DFT results

r2SCAN predicts that Na2ScO6Br (R-3) has a softest optical mode frequency at q = 0 (negative if unstable) of 82.87 cm⁻¹.
MACE-MPA-0+D3(BJ) (machine-learned potential) gives MgTe (R-3m) a softest optical mode frequency at q = 0 (negative if unstable) of 63.65 cm⁻¹.
PBEsol predicts that the titanium molybdenum boride TiMo3B4 (Pmm2) has a softest optical mode frequency at q = 0 (negative if unstable) of 164.7 cm⁻¹, an EPC constant λ of 0.416 and an electron mean free path at 300 K of 7.227 nm.
r2SCAN+rVV10 predicts that the hafnium vanadium selenide HfV4Se10 (P-3m1) has a softest optical mode frequency at q = 0 (negative if unstable) of -143.2 cm⁻¹.
PBEsol predicts that Ga3B2P5 (R3m) has a softest optical mode frequency at q = 0 (negative if unstable) of 63.76 cm⁻¹.
EAM (force field) predicts that intermetallic WAg2Ni (Pmmm) has a softest optical mode frequency at q = 0 (negative if unstable) of 36.71 cm⁻¹.
PBEsol predicts that LuTaSe4 (P2/c) has a softest optical mode frequency at q = 0 (negative if unstable) of 38.63 cm⁻¹.
r2SCAN gives the barium phosphide BaP (P-6m2) a softest optical mode frequency at q = 0 (negative if unstable) of 82.75 cm⁻¹, an average lattice thermal conductivity at 300 K of 2.438 W m⁻¹ K⁻¹, a κ_lat ⊥ c at 300 K of 2.634 W m⁻¹ K⁻¹, a κL,c(300 K) of 2.047 W m⁻¹ K⁻¹ and a mean κ_lat of the monoisotopic crystal at T = 300 K of 2.446 W m⁻¹ K⁻¹.
SevenNet-l3i5 (machine-learned potential) gives the calcium manganese fluoride CaMnF6 (R-3) (-1.5% uniaxial strain along [0001]) a softest optical mode frequency at q = 0 (negative if unstable) of 44.05 cm⁻¹.
r2SCAN gives the barium hafnium zirconium oxide Ba2HfZrO6 (Fm-3m) (-3% biaxial strain in the (001) plane) a softest optical mode frequency at q = 0 (negative if unstable) of -108.8 cm⁻¹.
r2SCAN gives SrCaAsI (R3m) a softest optical mode frequency at q = 0 (negative if unstable) of 58.34 cm⁻¹, an average lattice thermal conductivity at 300 K of 1.803 W m⁻¹ K⁻¹, a κ_lat ⊥ c at 300 K of 2.165 W m⁻¹ K⁻¹, a κL,c(300 K) of 1.078 W m⁻¹ K⁻¹ and a mean κ_lat of the monoisotopic crystal at T = 300 K of 1.810 W m⁻¹ K⁻¹.
PBEsol gives Pb3GeO6 (R-3) a softest optical mode frequency at q = 0 (negative if unstable) of 77.56 cm⁻¹.
PBEsol gives the strontium magnesium sulfide Sr5MgS6 (C2/m) (+1.2% uniaxial strain along [010]) a softest optical mode frequency at q = 0 (negative if unstable) of 95.50 cm⁻¹.
r2SCAN predicts that the cesium rubidium palladium telluride Cs3RbPd2Te4 (C2) (at 1 GPa) has a softest optical mode frequency at q = 0 (negative if unstable) of 36.39 cm⁻¹.
PET-OMat-S (machine-learned potential) predicts that the vanadium telluride V2Te (I4/mmm) has a softest optical mode frequency at q = 0 (negative if unstable) of 104.3 cm⁻¹.
PBEsol predicts that ZrNbAl4 (F-43m) has a softest optical mode frequency at q = 0 (negative if unstable) of 142.5 cm⁻¹.
PBEsol gives the scandium hafnium boride ScHfB4 (Immm) a softest optical mode frequency at q = 0 (negative if unstable) of 239.6 cm⁻¹, an EPC constant λ of 0.224 and an electron mean free path at 300 K of 21.13 nm.
r2SCAN gives intermetallic Rh2Au3 (I4/mmm) a softest optical mode frequency at q = 0 (negative if unstable) of 56.10 cm⁻¹.
MACE-MPA-0+D3(BJ) (machine-learned potential) predicts that YGeNO2 (Imma) has a softest optical mode frequency at q = 0 (negative if unstable) of -48.74 cm⁻¹.
r2SCAN predicts that MgSbSe2I (C2/m) (-0.8% uniaxial strain along [100]) has a softest optical mode frequency at q = 0 (negative if unstable) of 37.25 cm⁻¹, a mean clamped-ion dielectric constant of 7.814 and a static refractive index n(0) averaged over directions of 2.795.
PBEsol predicts that intermetallic RhSn2 (I4/mcm) (+1% biaxial strain in the (110) plane) has a softest optical mode frequency at q = 0 (negative if unstable) of 92.49 cm⁻¹.
PET-OMat-S (machine-learned potential) gives Al6PAs5 (P-4m2) a softest optical mode frequency at q = 0 (negative if unstable) of 64.67 cm⁻¹, an average lattice thermal conductivity at 300 K of 45.81 W m⁻¹ K⁻¹, a κ_lat ⊥ c at 300 K of 50.96 W m⁻¹ K⁻¹, a κL,c(300 K) of 35.50 W m⁻¹ K⁻¹ and a mean κ_lat of the monoisotopic crystal at T = 300 K of 45.81 W m⁻¹ K⁻¹.
MACE-MPA-0 (machine-learned potential) gives the lithium palladium hydride LiPd2H (Fd-3m) a softest optical mode frequency at q = 0 (negative if unstable) of -100.6 cm⁻¹.
SevenNet-0 (machine-learned potential) gives the strontium yttrium oxide Sr3Y2O6 (I4/mmm) a softest optical mode frequency at q = 0 (negative if unstable) of -110.7 cm⁻¹.
r2SCAN gives HfPbGe2O8 (C2/m) a softest optical mode frequency at q = 0 (negative if unstable) of 71.88 cm⁻¹, an average lattice thermal conductivity at 300 K of 13.37 W m⁻¹ K⁻¹ and a mean κ_lat of the monoisotopic crystal at T = 300 K of 13.46 W m⁻¹ K⁻¹.
MACE-MPA-0 (machine-learned potential) gives IrIn2 (C2/m) (+3% biaxial strain in the (001) plane) a softest optical mode frequency at q = 0 (negative if unstable) of 70.88 cm⁻¹.
HSE06 gives the tantalum selenide Ta2Se3 (P2_1/m) a softest optical mode frequency at q = 0 (negative if unstable) of 73.98 cm⁻¹.
r2SCAN predicts that Sb3AlAs4 (P3m1) (on the lattice of In3AlAs4) has a softest optical mode frequency at q = 0 (negative if unstable) of -47.05 cm⁻¹.
r2SCAN gives Al2B3N5 (R3m) (-1.5% biaxial strain in the (0001) plane) a softest optical mode frequency at q = 0 (negative if unstable) of 145.1 cm⁻¹, an average lattice thermal conductivity at 300 K of 107.7 W m⁻¹ K⁻¹, a κ_lat ⊥ c at 300 K of 135.3 W m⁻¹ K⁻¹ and a mean κ_lat of the monoisotopic crystal at T = 300 K of 113.5 W m⁻¹ K⁻¹.
PBEsol predicts that the strontium palladium oxide SrPdO3 (C2/m) (+1% biaxial strain in the (010) plane) has a softest optical mode frequency at q = 0 (negative if unstable) of 56.02 cm⁻¹, a mean clamped-ion dielectric constant of 5.926 and a static refractive index n(0) averaged over directions of 2.434.
r2SCAN predicts that Al6P5As (C222) (+2.4% uniaxial strain along [010]) has a softest optical mode frequency at q = 0 (negative if unstable) of 121.9 cm⁻¹, an average lattice thermal conductivity at 300 K of 49.83 W m⁻¹ K⁻¹ and a mean κ_lat of the monoisotopic crystal at T = 300 K of 49.83 W m⁻¹ K⁻¹.
r2SCAN gives the cobalt platinum nickel silicide CoPt2NiSi2 (R3m) (+1.5% biaxial strain in the (0001) plane) a softest optical mode frequency at q = 0 (negative if unstable) of 100.7 cm⁻¹.